Calculated properties

* clean Cu(111), reaction [C5H7O2]* + Ru(chd)(CO)3 → [C5H7O2]Ru(chd)(CO)2* + CO (Ru(chd)(CO)3 = tricarbonyl(1,3-cyclohexadiene)ruthenium) at a full inhibitor layer of acetylacetone (enol) (bound by Hacac → C5H7O2* + ½ H2; 2.7 per nm²), less one molecule per cell,, 1.48 nm² supercell, gas pressure 10 Pa: transition-state theory on r2SCAN+rVV10 (remark: not checked against measurements; from a constrained structure, not a true saddle; with estimated vibrations) base-10 logarithm of the Arrhenius A factor for reaction from the adsorbed precursor state in s⁻¹ at 250 °C 13.1, log10(k/s⁻¹) from the adsorbed state at 250 °C 1.7
* OCH3-terminated α-cristobalite SiO2(101) (4.9 OCH3/nm²), reaction HfCl4 → HfCl3* + Cl* (opening one of the surface's Si-O bonds), 1.63 nm² supercell, gas pressure 10 Pa: transition-state theory on r2SCAN+rVV10 (remark: this method missed its lab check on sticking probabilities; a higher saddle may lie on the way; with estimated vibrations) base-10 logarithm of the Arrhenius A factor for reaction from the adsorbed precursor state in s⁻¹ at 250 °C 11.3, log10(k/s⁻¹) from the adsorbed state at 250 °C -5.4